Calculated properties

Compound; Symmetry; Theory; Formation energy referenced to the Cm phases of TaNbP2 and TaNbAs2 [meV atom⁻¹]
Ta3Nb3As5P; Cm; r²SCAN; 4.618